| compound | space group | system | method | remark | result | experiment |
|---|---|---|---|---|---|---|
| orthorhombic OsB2 | Pmmn | neutral B vacancy, 24-atom cell | LAK | - | electronic density of states near the Fermi level (within about 0.4 eV) 0.169 states/eV per atom | - |
| GaAl$_2$As$_3$ | - | thin film exposing the (100) face, about 10 Å thick ({110} on the underlying cubic axes), with P for the outermost As | DFT (PBE) | - | mean nearest-neighbor separation 2.417 Å; distance between the outermost atomic planes 8.260 Å; nearest-neighbour separation between a substitutional atom and the host film 2.372 Å | - |
| WRuAl | P$\bar{6}$2m | - | PET-OMat-S (machine-learned potential) | - | shear modulus (VRH average) 58.70 GPa; Young's modulus E in the Hill approximation 160.8 GPa; elastic constant C$_{11}$ 312.8 GPa; elastic constant C$_{12}$ 162.8 GPa; elastic constant C$_{13}$ 184.9 GPa; elastic constant C$_{33}$ 205.4 GPa | - |
| CdHg2Se3 | P3m1 | (11-20) surface, 4.3 Å film | DFT (PBEsol) | - | mean nearest-neighbor separation 2.572 Å; z$_{max}$ − z$_{min}$ of the slab's atomic positions 2.641 Å; shortest interatomic distance 2.568 Å | - |
| wurtzite indium nitride | - | (11$\bar{2}$0)-oriented surface, 3.6 Å film | DFT (PBE) | - | specific surface energy 1.05 J/m² | - |
| monoclinic hafnium oxide | P2$_1$/c | (010)-oriented surface, 10.4 Å film | RPBE | - | EA 1.79 eV | HfO2 (phase not stated): electron affinity 2.7 eV |
| SrCu$_2$O$_3$ | Pmmn | (100)-oriented surface, 8.0 Å film | DFT (PBEsol) | - | work function φ 4.29 eV | - |
| 2H-MoSe2 | P63/mmc | Bi substituting for Mo, under +3% of biaxial strain in the (0001) plane, 1 in 8 | PBE+D3(BJ) | - | lattice parameter a 3.377 Å; unit-cell edge length c 12.58 Å; average distance from the dopant site to its 6 nearest neighbors 2.766 Å; relative change in volume per atom 0.076 % | - |
| ScCd$_3$ | P6$_3$/mmc | (0001)-oriented surface, 12.0 Å film | WC | - | electronic density of states near the Fermi level (within about 0.2 eV) 0.574 states/eV per atom | - |
| HfSi$_5$N$_8$ | I$\bar{4}$ | point defect $\mathrm{V_{Si}}^{0}$ (site 2 of 2), 28-atom cell | DFT (r2SCAN) | doubtful: the cell, or its vacuum, may be too small for this result | total magnetization of the cell 2 μ_B; largest single-site spin moment (m$_{max}$) 0.506 μ_B | - |
| Cu$_2$TlTe$_2$ | I4/mmm | - | DFT (r2SCAN) | - | volume per atom 25.0 Å3/atom | - |
| WMoTe4 | Pm | - | PBE+D3(BJ) | - | volume per atom 24.5 Å3/atom | - |
| Ti$_2$CoNiSi$_2$ | Pmn2$_1$ | - | MACE-MPA-0 (machine-learned potential) | - | shear modulus (VRH average) 83.20 GPa; Young's modulus E in the Hill approximation 215.5 GPa | - |
| Sb2SeTe2 | Pm | sheet, 1 layer | DFT-LDA | - | conduction-band effective mass 0.10 m₀ | - |
| LuYIr6B4 | P6/mmm | - | revPBE | - | electronic density of states near the Fermi level (within about 0.4 eV) 0.352 states/eV per atom | - |
| RuAl$_2$ | I4/mmm | (110)-oriented surface, 4.5 Å film | MACE-MPA-0 (machine-learned potential) | - | specific surface energy 1.58 J/m² | - |
| alpha-quartz silica | P3$_1$21 | (0001)-oriented surface, 7.4 Å film | PW91 | - | EA 4.52 eV | SiO2 (phase not stated): electron affinity 0.9 eV |
| GeHf$_2$N$_4$ | Pm | - | PET-OMAD-S (machine-learned potential) | - | Debye temperature from elastic constants 264.7 K | - |
| Ge3SSeTe | P3m1 | neutral S-on-Te antisite defect (S(Te)), vs. pure elements, 24 atoms/cell | DFT-LDA | doubtful: it includes the strain energy of another functional's geometry | formation enthalpy -0.41 eV | - |
| ThCo$_2$As$_2$ | P4/nmm | (100)-oriented surface, 8.3 Å film | MACE-MPA-0 (machine-learned potential) | - | specific surface energy 1.15 J/m² | - |
| BiSbSe$_2$Te | R3m | 2D sheet, 1 layer | SevenNet-0+D3(BJ) (machine-learned potential) | - | cleaving energy 0.47 J/m² | - |
| Al3N2P | P3m1 | - | AM05 | - | elastic constant C$_{33}$ 305.5 GPa; elastic constant C$_{44}$ 47.18 GPa; polycrystalline Poisson's ratio ν (Hill average) 0.296; empirical Vickers hardness estimate 8.807 GPa | - |
| RuMnO$_4$ | Cmmm | point defect $\mathrm{Cl_{O}}$ (next to 1 Mn and 2 Ru), 6.25% Cl | DFT (PBEsol) | doubtful | lattice parameter a 6.282 Å; lattice parameter b 6.609 Å; unit-cell edge length c 2.920 Å; average distance from the dopant site to its 3 nearest neighbors 2.208 Å; relative change in volume per atom 4.037 % | - |
| M-type lutetium tantalate | - | (010)-oriented surface, 5.4 Å film | HSE06@PBE | - | IP 8.43 eV | - |